Computed values

| formula | symmetry | system | theory | remark | defect formation energy [eV] |
|---|---|---|---|---|---|
| tetragonal AsGa<sub>3</sub>PSb | P-4m2 | neutral P antisite on the As site, 24-atom supercell, elemental reference states | r2SCAN+D3(BJ) | doubtful: it includes the strain energy of another functional's geometry | -0.03 |